crystal & symmetry & system & functional & remark & substitution energy [eV] \\
\hline
Hf2Zr3Sb3 & P63/mcm & Ti(Hf), 1 in every 8 substituted & PET-OMAD-S (machine-learned potential) & - & -0.16 \\
MgAu6Ge & P4/mmm & As(Ge), 1 in every 4 substituted & LDA & doubtful: it includes the strain energy of another functional's geometry & 0.18 \\
Pt2PdSi4 & R-3m & Ag(Pt), 1 in every 8 substituted & GGA-PBEsol & - & 2.56 \\
A15 Mo3Sn & - & Ta(Mo), 1 in every 24 substituted & MACE-MPA-0 (machine-learned potential) & - & -0.40 \\